ordered In<sub>0.5</sub>Ga<sub>0.5</sub>As (No. 8) / PBE / minimum Ga–neighbor distance d<sub>min</sub>: 2.474 Å
ordered In<sub>0.5</sub>Ga<sub>0.5</sub>Se (No. 8) / rev-vdW-DF2 / minimum Ga–neighbor distance d<sub>min</sub>: 2.468 Å
GaAlN2 (Pm) / LDA / minimum Ga–neighbor distance d<sub>min</sub>: 1.915 Å
monoclinic Ga<sub>2</sub>O<sub>3</sub> / PBEsol / minimum Ga–neighbor distance d<sub>min</sub>: 1.839 Å
ordered Ga<sub>0.5</sub>Al<sub>0.5</sub>As (No. 8) / LDA / minimum Ga–neighbor distance d<sub>min</sub>: 2.422 Å